{"compound": "diamond cubic Si", "space_group": "Fd-3m", "system": "Au on Si's site next to Sb on Si's site, charge -1, spin 1/2, about Cs symmetry, nucleus: Si with 4 Si at 2.36 to 2.37 Å, 5.89 Å from the atom with the most spin, mean of 2 alike", "method": "HSE", "remark": "the isotropic part lacks core polarization", "weakest principal silicon-29 hyperfine coupling [MHz]": -27.9, "²⁹Si A-tensor principal component of second-largest magnitude [MHz]": -28.8, "largest-magnitude principal value of the ²⁹Si hyperfine tensor [MHz]": -41.1}
{"compound": "3C-silicon carbide", "system": "Mn dopant on a Si site, 3C polytype, charge +1, spin 1, about Td symmetry, nucleus: Si with 4 C at 1.88 to 1.89 Å, 4.36 Å from the atom with the most spin, mean of 6 alike", "method": "HSE", "remark": "may be spin-contaminated; the isotropic part lacks core polarization", "weakest principal silicon-29 hyperfine coupling [MHz]": -0.33, "²⁹Si A-tensor principal component of second-largest magnitude [MHz]": -0.38, "largest-magnitude principal value of the ²⁹Si hyperfine tensor [MHz]": -1.04}